bare tungsten(110), reaction [C6H5N]H* + SiH3(NSi2H6) → [C6H5N]SiH3* + disilazane at a full inhibitor layer of aniline (bound by aniline → C6H6N* + ½ H2; 2.7 per nm²), in-plane cell area 1.48 nm² | optB88-vdW//r2SCAN+rVV10 (remark: not checked against measurements; other bonds change too) | energy of the adsorbed products relative to the separated reactants -1.22 eV | ΔE_rxn (separated reactants → separated products) -0.49 eV
bare ruthenium(0001), reaction [C3H4F3S]* + HfCl4 → Cl* + [C3H4F3S]HfCl3 at a full inhibitor layer of CF3C2H4SH (bound by CF3C2H4SH → C3H4SF3* + ½ H2; 5.7 per nm²), in-plane cell area 1.57 nm² | optB88-vdW//r2SCAN+rVV10 (remark: not checked against measurements) | ΔE_rxn (separated reactants → separated products) 0.95 eV